First-principles data

r2SCAN meta-GGA gives hexagonal ZnSe (+3% uniaxial strain along [1-100]) a strain energy E_s of 5.036 meV atom⁻¹ and a uniaxial normal stress (compression negative) of 2.392 GPa.
MACE-MPA-0 (machine-learned potential) predicts that BaSrCa2P2O (I4mm) (+0.5% uniaxial strain along [001]) has a strain energy E_s of 0.177 meV atom⁻¹ and a uniaxial normal stress (compression negative) of 0.454 GPa.
GGA-PBEsol predicts that KSnH (Ama2) (-3% biaxial strain in the (001) plane) has a strain energy E_s of 6.143 meV atom⁻¹ and a mean biaxial stress (tension positive) of -1.188 GPa.
GGA-PBEsol predicts that MgSiO3 (Ibam) (+3.38% shear strain between [001] and [010]) has a strain energy E_s of 2.299 meV atom⁻¹ and a shear stress component of 1.555 GPa.
PBEsol+SOC predicts that InAlSb2 (P-4m2) (+2% biaxial strain in the (001) plane) has a strain energy E_s of 5.175 meV atom⁻¹ and a mean biaxial stress (tension positive) of 1.275 GPa.
PET-OMat-S (machine-learned potential) predicts that L12 Fe3Ga (-2% biaxial strain in the (001) plane) has a strain energy E_s of 3.790 meV atom⁻¹ and a mean biaxial stress (tension positive) of -2.885 GPa.
r2SCAN meta-GGA predicts that Ga4CO4 (I-4) (+0.5% uniaxial strain along [110]) has a strain energy E_s of 0.128 meV atom⁻¹ and a uniaxial normal stress (compression negative) of 0.635 GPa.
GGA-PBEsol gives GaAl2N3 (Immm) (+0.75% biaxial strain in the (010) plane) a strain energy E_s of 1.156 meV atom⁻¹ and a mean biaxial stress (tension positive) of 3.114 GPa.
DFT-LDA predicts that BeAl2Te3Se (P1) (+3% uniaxial strain along [100]) has a strain energy E_s of 3.211 meV atom⁻¹ and a uniaxial normal stress (compression negative) of 1.378 GPa.
r2SCAN meta-GGA gives BaTa2O6 (P-31m) (-3% biaxial strain in the (11-20) plane) a strain energy E_s of 11.79 meV atom⁻¹ and a mean biaxial stress (tension positive) of -4.057 GPa.
WC predicts that zincblende SiGe (F-43m) (+0.75% uniaxial strain along [110]) has a strain energy E_s of 0.543 meV atom⁻¹ and a uniaxial normal stress (compression negative) of 1.057 GPa.
GGA-PBEsol predicts that SnPbGe3Si3 (Pm) (+0.8% biaxial strain in the (001) plane) has a strain energy E_s of 1.227 meV atom⁻¹ and a mean biaxial stress (tension positive) of 0.901 GPa.